Simulation summary

Within ωB97M-V//r2SCAN+rVV10, the reaction O-Hf(MeCp)2(OMe)* + NH3 → O-Hf(MeCp)2(NH2)* + MeOH (co-reactant's ligand exchange; following O-H* + Hf(MeCp)2Me(OMe) → O-Hf(MeCp)2(OMe)* + CH4; the grafted Hf is bonded to one O of the surface) on α-cristobalite SiO2(101) with 4.9 single Si-OH groups per nm² (1.63 nm² simulation cell) (remark: not checked against measurements) is found to have an adsorption energy before reaction (negative if bound) of -0.44 eV, a reaction energy (from the separated reactants to the separated products) of 0.81 eV, a reaction energy (from the separated reactants to the separated products, at the best site found) of 0.71 eV, a reaction energy (from the separated reactants to the adsorbed products, before desorption) of 0.22 eV and a desorption energy of the gaseous product of 0.59 eV.
Within HSE06-D3(BJ)//r2SCAN+rVV10, the reaction PH3(g) → PH2* + H* (dissociative adsorption; PH2 goes to the Si atom and H to the As atom) at the two atoms of one dimer (bare Si and bare As) on clean silicon (001) surface with a 2×1 reconstruction (2.36 nm² simulation cell) (remark: not checked against measurements; its electronic state is in doubt; the adsorbed state is at another site) is found to have an adsorption energy before reaction (negative if bound) of -1.44 eV.
The reaction SiHCl3(g) + H* → SiHCl2* + HCl(g) (exchange with a surface group; the two bonds swap partners) at a surface Ge atom next to Si on H-covered Si(001)-2×1 (2.36 nm² cell) was studied in RPBE//r2SCAN+rVV10 (remark: not checked against measurements), where its adsorption energy before reaction (negative if bound) equals 0.24 eV, its reaction energy (from the separated reactants to the separated products) equals 0.80 eV, its reaction energy (from the separated reactants to the adsorbed products, before desorption) equals 1.14 eV and its desorption energy of the gaseous product equals -0.34 eV.
Within rev-vdW-DF2//r2SCAN+rVV10, the etch step *HfF3 + HF(g) → *HfF3-F + H (on 1 O) (HF splitting its H-F bond; once the site has reacted with 3 HF) on bare amorphous HfO2 (1.19 nm² cell) (remark: not checked against measurements; one patch of a glass that a learned potential made) is found to have an adsorption energy before reaction (negative if bound) of -1.05 eV.
The reaction Ge2H6(g) → GeH3* + GeH3* (dissociative adsorption; the two halves go to facing atoms of two dimer rows) at whichever two nearby dimer atoms give the lowest path (bare Si and bare Si) on clean silicon (001) surface with a 2×1 reconstruction (2.36 nm² simulation cell) was studied in r2SCAN+rVV10 (remark: not checked against measurements), where its adsorption energy before reaction (negative if bound) equals -0.71 eV and its reaction energy (from the separated reactants to the product, at the best site found) equals -2.57 eV.
Within ωB97M-V//r2SCAN+rVV10, the reaction Hf(NMe2)4 → Hf(NMe2)3* + NMe2* (dissociative adsorption) on adsorbate-free MgO(100) (1.41 nm² simulation cell) (remark: not checked against measurements) is found to have an adsorption energy before reaction (negative if bound) of -2.02 eV.
The reaction B2H6(g) → BH3* + BH3(g) (dissociative adsorption) at the two atoms of one dimer (bare Ge and bare Ge) on otherwise H-covered Ge(001)-2×1 under −3.0% in-plane strain (2.41 nm² simulation cell) was studied in RPBE//r2SCAN+rVV10 (remark: not checked against measurements), where its adsorption energy before reaction (negative if bound) equals 0.21 eV, its reaction energy (from the separated reactants to the separated products) equals 1.43 eV and its reaction energy (from the separated reactants to the separated products, at the best site found) equals 1.07 eV.
Within r2SCAN+rVV10, the ligand transfer F* + Hacac → acac* + HF, which hands acac to a top Zn atom (originally bonded to 4 F and 1 O) on fluorinated wurtzite ZnO(10-10), with 11.9 F per nm² (1.34 nm² cell) (remark: not checked against measurements; the surface is metastable, as it has a lower form) is found to have an adsorption energy before reaction (negative if bound) of -1.28 eV, a reaction energy (from the separated reactants to the separated products) of -0.55 eV, a reaction energy (from the separated reactants to the adsorbed products, before desorption) of -0.82 eV, a desorption energy of the gaseous product of 0.26 eV and a reaction energy (from the separated reactants to the separated products, in the surface's lowest form found) of -0.81 eV.